According to HSE06-D3(BJ)//r²SCAN+rVV10, the reaction BH3(g) → BH2* + H* (dissociative adsorption; BH2 goes to the Ge atom and H to the Si atom) at the two atoms of one dimer (bare Si and bare Ge) on otherwise H-passivated Si(001)-2×1 surface (2.36 nm² cell) (remark: not checked against measurements) has a precursor-state adsorption energy before reaction (negative = bound) of -1.99 eV.
At the r²SCAN+rVV10 level, the reaction PCl3(g) → PCl2* + Cl* (dissociative adsorption) at the two atoms of one dimer (bare Si and bare Si) on otherwise Cl-covered Si(001)-2×1 (2.36 nm² cell) (remark: not checked against measurements) shows an energy of adsorption of the unreacted species (exothermic taken as negative) of -0.92 eV and a reaction energy relative to the separated reactants of -2.83 eV.
According to rev-vdW-DF2//r²SCAN+rVV10, the reaction O-WF5* + AlHMe2 → O-WHF4* + AlMe2F (ligand swap with a co-reactant; following O-H* + WF6 → O-WF5* + HF; the grafted W is bonded to one O of the surface) on low-cristobalite SiO2(101) with 4.9 single silanol groups per square nanometre (1.63 nm² cell) (remark: not checked against measurements) has a precursor-state adsorption energy before reaction (negative = bound) of -1.20 eV, an E_rxn (separated products vs. separated reactants) of -0.30 eV, a ΔE_rxn from the separated reactants to the separated products, at the most favourable site found of -0.30 eV, a reaction energy excluding product desorption (separated reactants to adsorbed products) of -1.62 eV and an E_des (product) of 1.32 eV.
According to RPBE//r²SCAN+rVV10, the reaction SiH4(g) + H* → SiH3* + H2(g) (exchange with a surface group; the molecule's Si atom gives one of its own H atoms to the leaving group, and takes the surface's) at a surface N adatom on GaN (0001) growth surface, 2×2, with N adatoms and H surface coverage (1.05 nm² cell) (remark: not checked against measurements) has a precursor-state adsorption energy before reaction (negative = bound) of 0.17 eV and an E_rxn (separated products vs. separated reactants) of -0.20 eV.
At the ωB97M-V//r²SCAN+rVV10 level, the reaction O-H* + ZrCl4 → O-ZrCl3* + HCl (first ligand exchange) on Ge(100) (2×1) dimer surface, one OH and one H per dimer, OH on the same-side atom of successive dimers (1.28 nm² cell) (remark: not checked against measurements) shows a precursor-state adsorption energy before reaction (negative = bound) of -1.84 eV, an E_rxn (separated products vs. separated reactants) of -0.89 eV, a reaction energy excluding product desorption (separated reactants to adsorbed products) of -0.97 eV and an E_des (product) of 0.09 eV.
At the ωB97M-V//r²SCAN+rVV10 level, the reaction PH3(g) → PH2* + H* (dissociative adsorption; PH2 goes to the Ga atom and H to the P atom) at two bonded surface atoms (bare Ga and bare P) on clean In0.5Ga0.5P(110) (1.36 nm² cell) (remark: not checked against measurements; one random arrangement of the alloy) shows a precursor-state adsorption energy before reaction (negative = bound) of -0.76 eV and a reaction energy relative to the separated reactants of -0.79 eV.
At the RPBE//r²SCAN+rVV10 level, the reaction H2(g) → H* + H* (dissociative adsorption; H goes to the Al rest atom and H to the Al adatom) at an adatom and the nearest rest atom (bare Al and bare Al) on 2×2 Al-adatom reconstruction of clean AlN(0001) (1.00 nm² cell) (remark: not checked against measurements) shows an energy of adsorption of the unreacted species (exothermic taken as negative) of -0.02 eV and a reaction energy relative to the separated reactants of -1.07 eV.
At the r²SCAN+rVV10 level, the etch step (*N)2(*NH)SiF + HF(g) → (*N)2SiF2···*NH2 (HF adding across the Si-N back bond (to *NH); biaxially strained by +2%) on (0001) face of beta-Si3N4 carrying 6.0 NH2 and 6.0 NH groups per square nanometer (1.56 nm² cell) (remark: not checked against measurements) shows an adsorption energy of the pre-reaction complex (negative if exothermic) of -0.52 eV, a reaction energy from separated reactants to product of 0.07 eV and an E(product) − E(separated reactants) at the best site found of -0.02 eV.
At the r²SCAN+rVV10 level, the reaction SiH3CH3(g) → SiH2CH3* + H* (dissociative adsorption) at the two atoms of one dimer (bare Si and bare Si) on clean Si(001)-(2×1) with a single subsurface P dopant atom just under the site (2.36 nm² cell) (remark: not checked against measurements) shows a precursor-state adsorption energy before reaction (negative = bound) of -0.54 eV and a reaction energy relative to the separated reactants of -2.40 eV.
At the r²SCAN+rVV10 level, the reaction O-H* + HfCl4 → O-HfCl3* + HCl (first ligand exchange) on amorphous Ta2O5 with 4.7 OH per nm² (1.27 nm² cell) (remark: not checked against measurements; one patch of a glass that a learned potential made) shows an energy of adsorption of the unreacted species (exothermic taken as negative) of -2.26 eV, an energy of the separated products relative to the separated reactants for the best site identified of -1.65 eV and an energy change on going from infinitely separated reactants to surface-bound products, before any desorb of -1.81 eV.
At the rev-vdW-DF2//r²SCAN+rVV10 level, the etch step *AsH + HBr(g) → Br (on 2 Ga) + *AsH-H (HBr splitting its H-Br bond) on GaAs(100)-(2×2), ending in As dimers with one H each (1.28 nm² cell) (remark: not checked against measurements) shows an adsorption energy of the unreacted molecule (negative = exothermic) of -0.32 eV and a reaction energy from the separated reactants to the product of -0.86 eV.
According to rev-vdW-DF2//r²SCAN+rVV10, the reaction MoCl5 → MoCl4* + Cl* (dissociative adsorption) on monolayer h-BN (1.35 nm² cell) (remark: not checked against measurements) has an energy of adsorption of the unreacted species (exothermic taken as negative) of -0.51 eV.
At the HSE06-D3(BJ)//r²SCAN+rVV10 level, the etch step CF4(g) → CF3 (on 1 O and 1 Sr) + F (on 4 Sr and 1 Ti) (CF4 breaking its C-F bond) on tetragonal SrTiO3(001) (clean, SrO-terminated) (1.21 nm² cell) (remark: not checked against measurements) shows an adsorption energy of the unreacted molecule (negative = exothermic) of -0.27 eV and a reaction energy from the separated reactants to the product of -3.24 eV.
According to r²SCAN+rVV10, the reaction SiCl2(g) → SiCl2* (addition to dangling bonds; the Si atom bridges the two sites) at an atom of a step's edge and the lower terrace's nearest (bare Si and bare C) on otherwise H-covered 4H-SiC(000-1) with bilayer steps (2.62 nm² cell) (remark: not checked against measurements; one of the step's bonds has already formed) has a precursor-state adsorption energy before reaction (negative = bound) of -1.79 eV.
At the RPBE//r²SCAN+rVV10 level, the reaction PH3(g) → PH2* + H* (dissociative adsorption; PH2 goes to the Ga atom and H to the Ge atom) at the two atoms of one dimer (bare Ge and bare Ga) on clean germanium (001) surface with a 2×1 reconstruction (2.56 nm² cell) (remark: not checked against measurements; the adsorbed state is at another site) shows a precursor-state adsorption energy before reaction (negative = bound) of -0.41 eV.
According to rev-vdW-DF2//r²SCAN+rVV10, the reaction AsH3(g) → AsH2* + H* (dissociative adsorption) at the two atoms of one dimer (bare Ge and bare Ge) on clean Si0.75Ge0.25(001)-(2×1) strained to Si (−1.0%) (2.36 nm² cell) (remark: not checked against measurements; one random arrangement of the alloy; the adsorbed state is at another site) has a precursor-state adsorption energy before reaction (negative = bound) of -0.80 eV.
According to RPBE//r²SCAN+rVV10, the etch step CHF3(g) → CHF (on 3 Ti) + 2 F (each on 3 Ti) (CHF3 breaking its C-F bond) on clean Ti(0001) (1.19 nm² cell) (remark: not checked against measurements; its electronic state is in doubt; r2SCAN+rVV10's magnetism here may be an artefact) has an adsorption energy of the unreacted molecule (negative = exothermic) of 0.12 eV and a reaction energy from the separated reactants to the product of -5.66 eV.
According to RPBE//r²SCAN+rVV10, the etch step NF3(g) → F (on 1 Ti) + F (on 2 Ti) + NF (on 1 O), which frees NOF (NF3 breaking its N-F bond) on bare anatase TiO2(101) surface (1.16 nm² cell) (remark: not checked against measurements) has an adsorption energy of the unreacted molecule (negative = exothermic) of 0.20 eV and a reaction energy from the separated reactants to the product of -3.31 eV.
At the HSE06-D3(BJ)//r²SCAN+rVV10 level, the ligand transfer F* + Si(CH3)4 → CH3* + SiF(CH3)3, which hands CH3 to a top La atom (originally bonded to 9 F) on LaF3(0001) (1.33 nm² cell) (remark: not checked against measurements) shows an adsorption energy of the unreacted molecule (negative = exothermic) of -0.60 eV.
At the RPBE//r²SCAN+rVV10 level, the etch step *Al + *OH + HF(g) → *Al-F + H2O(g) (HF turning OH into H2O) on hydroxylated α-Al2O3(0001), with 5.1 terminal OH and 5.1 bridging OH per nm² (1.37 nm² cell) (remark: not checked against measurements) shows an adsorption energy of the unreacted molecule (negative = exothermic) of -0.46 eV, a reaction energy at infinite separation of both reactants and products of -0.56 eV, an E(adsorbed products) − E(separated reactants) of -0.84 eV and a reaction energy of the product desorption step of 0.28 eV.
At the ωB97M-V//r²SCAN+rVV10 level, the reaction O-Hf(NMe2)3* + H2O → O-Hf(NMe2)2(OH)* + HNMe2 (co-reactant's ligand exchange; following O-H* + Hf(NMe2)4 → O-Hf(NMe2)3* + HNMe2; the grafted Hf is bonded to two O and one OH of the surface) on monoclinic ZrO2(001) with a bridging hydroxyl coverage of 7.5 OH/nm² (1.07 nm² cell) (remark: not checked against measurements) shows a precursor-state adsorption energy before reaction (negative = bound) of -0.98 eV, an E_rxn (separated products vs. separated reactants) of -0.27 eV, a ΔE_rxn from the separated reactants to the separated products, at the most favourable site found of -0.91 eV, a reaction energy excluding product desorption (separated reactants to adsorbed products) of -1.14 eV and an E_des (product) of 0.87 eV.
At the rev-vdW-DF2//r²SCAN+rVV10 level, the ligand transfer F* + TiCl4 → Cl* + TiFCl3, which hands Cl to the added Al atom (originally bonded to 5 F) on α-AlF3(01-12) with one added AlF3 unit (1.92 nm² cell) (remark: not checked against measurements) shows an adsorption energy of the unreacted molecule (negative = exothermic) of -1.26 eV, a reaction energy at infinite separation of both reactants and products of 0.11 eV, an E(adsorbed products) − E(separated reactants) of -1.32 eV and a reaction energy of the product desorption step of 1.43 eV.
At the rev-vdW-DF2//r²SCAN+rVV10 level, the reaction O-H* + HfCl4 → O-HfCl3* + HCl (first ligand exchange) on monoclinic HfO2(001) with a bridging hydroxyl coverage of 7.6 OH/nm² (1.06 nm² cell) (remark: not checked against measurements) shows a precursor-state adsorption energy before reaction (negative = bound) of -2.35 eV, an E_rxn (separated products vs. separated reactants) of -1.22 eV, a ΔE_rxn from the separated reactants to the separated products, at the most favourable site found of -1.75 eV, a reaction energy excluding product desorption (separated reactants to adsorbed products) of -1.62 eV and an E_des (product) of 0.40 eV.
According to r²SCAN+rVV10, the reaction O-GaMe2* + H2O → O-GaMe(OH)* + CH4 (co-reactant's ligand exchange; following O-H* + GaMe3 → O-GaMe2* + CH4; the grafted Ga is bonded to one O and one OH of the surface) on hydroxyl-terminated β-Ga2O3(010), 5.8 terminal OH and 5.8 bridging OH per nm² (1.37 nm² cell) (remark: not checked against measurements) has a precursor-state adsorption energy before reaction (negative = bound) of -0.97 eV, an E_rxn (separated products vs. separated reactants) of -1.08 eV, a ΔE_rxn from the separated reactants to the separated products, at the most favourable site found of -1.77 eV, a reaction energy excluding product desorption (separated reactants to adsorbed products) of -1.22 eV and an E_des (product) of 0.14 eV.